* C6H2F4O2 in P21/c, +2% biaxial strain in the (010) plane: HSE06+D3(BJ) effective mass of electrons 0.61 m0
* CaGeTe2 in P4/mmm: TASK effective mass of electrons 0.08 m0
* GeSb4S7 in P-3m1, +0.75% biaxial strain in the (0001) plane: rev-vdW-DF2 (remark: doubtful: the gap is so narrow that the bands may be inverted) effective mass of electrons 0.20 m0
* Pb2GeI6 in R-3m: rev-vdW-DF2 effective mass of electrons 0.40 m0
* HfWO5 in Pm, +2% biaxial strain in the (001) plane: DFT (PBEsol) (remark: doubtful) effective mass of electrons 0.98 m0
* C6H5PO3 in P21/m, at 1 GPa: TPSS (remark: doubtful) effective mass of electrons 2.60 m0
* C3H6N8 in P-1: r2SCAN+D4 (remark: doubtful) effective mass of electrons 4.13 m0
* PbCdSTe in R3m: r2SCAN meta-GGA effective mass of electrons 0.38 m0
* YBrClI in P-1, +1% uniaxial strain along [010], other dimensions held: rVV10 effective mass of electrons 1.23 m0
* Mg2Hg3ZnS6 in P3m1, at 0.5 GPa: r2SCAN meta-GGA effective mass of electrons 0.14 m0
* Pb5BeS3Se3 in P3m1: MS1 effective mass of electrons 0.58 m0
* C4Cl3CoO4Si in R3: r2SCAN+D3(BJ) effective mass of electrons 6.68 m0
* Ga2SeSTe in Cc, +4.5% shear strain between [010] and [001]: mTASK (remark: doubtful) effective mass of electrons 0.48 m0
* ordered Mg0.2Cd0.4Hg0.4S in R3m: DFT (PBEsol) effective mass of electrons 0.07 m0
* Mo3S4Se2 in Cm: GFN1-xTB (tight binding) (remark: doubtful: it relaxed to a cell whose proportions differ from the given one's by over 8%) effective mass of electrons 0.89 m0
* ordered Ba0.5Sr0.5Sn2O3 in Amm2: optB88-vdW effective mass of electrons 0.21 m0
* SrAg2GeS4 in Pmn21, +3% biaxial strain in the (100) plane, other dimensions held: DFT (PBEsol) effective mass of electrons 0.19 m0
* indium pyrosilicate in Fd-3m, at 10 GPa: DFT (PBEsol) effective mass of electrons 0.29 m0
* YGe2TaO8 in I-4m2, +4.5% uniaxial strain along [001]: LAK effective mass of electrons 1.72 m0
* HgZn4S2Te3 in Cm: r2SCAN meta-GGA effective mass of electrons 0.12 m0
* BeZn3Se4 in P-43m, +3% uniaxial strain along [001], other dimensions held: HSE06 hybrid DFT effective mass of electrons 0.15 m0
* baddeleyite-type titanium(IV) oxide: DFT (PBEsol) effective mass of electrons 1.82 m0 [experiment: TiO2 (anatase, I41/amd): electron mass = 1 m_e (approximate)]
* CaTe2O5 in C2/c: DFT (PBEsol) effective mass of electrons 0.91 m0
* ordered Ge0.9Si0.1 in I-4: r2SCAN meta-GGA effective mass of electrons 0.12 m0